Calculated properties

At the PBEsol level, the (110) surface of RuRh2Co (P4/mmm) (3.7 Å film) shows a work function φ of 5.06 eV.

According to PBEsol, the (001) surface of RhSn₄ (I4₁/acd, No. 142) (17.4 Å thick film) has a work function φ of 4.30 eV.

According to HSE06, the (110) surface of Mg₅AgIn₄ (P4/mmm, No. 123) (6.9 Å thick film) has a work function φ of 3.98 eV.

At the LDA level, a (0001) film of AsTe2 (about 11 Å thick) shows a work function φ of 5.28 eV.

At the BEEF-vdW level, the (110) surface of Co₃CuAl₄ (P4/mmm, No. 123) (10.0 Å thick film) shows a work function φ of 5.00 eV.

According to HSE06, the (010) surface of TaW₂Mo (Imm2, No. 44) (9.0 Å thick film) has a work function φ of 4.78 eV.

According to SOGGA, the (110) surface of Ti4CO (I41md) (9.9 Å film) has a work function φ of 3.22 eV.

At the PBEsol level, the (110) surface of Heusler HfPd₂Sn (4.6 Å thick film) (remark: doubtful: this method may have relaxed the cell to another structure than the given one) shows a work function φ of 4.37 eV.

At the HSE12 level, a thin (101̄0)-oriented layer of SrPt₂CuSi₂ (ca. 11 Å thick, in the ordered crystal's own setting) shows a work function φ of 4.57 eV.

At the PBEsol level, the (100) surface of Sc₂FeAl₄Ge₂ (I4/mmm, No. 139) (4.0 Å thick film) shows a work function φ of 4.02 eV.

At the r2SCAN+rVV10 level, the (110) surface of Ni₃AgAl₄ (P4/mmm, No. 123) (4.1 Å thick film) shows a work function φ of 4.78 eV.

At the HSE03+SOC level, the (110) surface of Zr₂MoAu (P4/mmm, No. 123) (9.6 Å thick film) shows a work function φ of 4.14 eV.